PBE+D3(BJ) predicts that ordered W₀.₅Mo₀.₅SSe (space group P3m1) (+1% uniaxial strain along [11-20]) has a volume of 18.6 Å³/atom. DFT (PBEsol) gives As1 Ga3 In1 N2 P1 (space group Cm) a volume of 17.2 Å³/atom.